Compound	Symmetry	System	Method	Lattice constant a [Å]	Lattice constant c [Å]	Mean distance from the doped site to its 3 nearest neighbours [Å]	Change in volume per atom [%]
RbZn₂BO₃Cl₂	R32, No. 155	cadmium atom occupying a zinc lattice site, 25% Cd substitution	HSE06	5.035	28.25	2.166	3.948